Calculated properties

r2SCAN on r2SCAN+rVV10 geometries gives one He atom in amorphous La₂Si₂O₇ network (remark: not checked against measurements; a learned potential made the glass) a solution energy at the most stable site (relative to the free gas, negative if bound, median of 5 cells) of 0.08 eV.
PBE0-D3(BJ) on r2SCAN+rVV10 geometries gives one H2O molecule in amorphous MgAl₂O₄ network (remark: not checked against measurements; a learned potential made the glass; for the intact gas, which may also react with the glass) a solution energy at the most stable site (relative to the free gas, negative if bound, median of 5 cells) of -0.61 eV.
r2SCAN+rVV10 predicts that one CO molecule in amorphous GeS₂ network (remark: not checked against measurements; a learned potential made the glass) has a solution energy at the most stable site (relative to the free gas, negative if bound, median of 5 cells) of -0.28 eV and a dissolution energy at the most favorable site including zero-point energy (referenced to the free gas, negative for binding, median across 5 cells) of -0.26 eV.
r2SCAN+rVV10 gives one triplet O2 molecule in amorphous Y2Si2O7 (remark: not checked against measurements; a learned potential made the glass; the search can miss sites where the gas takes an electron or reacts) a solution energy at the most stable site (relative to the free gas, negative if bound, median of 5 cells) of 0.13 eV and a dissolution energy at the most favorable site including zero-point energy (referenced to the free gas, negative for binding, median across 5 cells) of 0.18 eV.